Simulation summary

| Compound | System | Theory | Conduction band minimum below the vacuum level [eV] | lab value |
|---|---|---|---|---|
| anatase-type zirconium oxide(001) | 13.5 Å film | HSE06@PBE | 2.10 | ZrO2 (phase not stated): electron affinity 2.5 eV |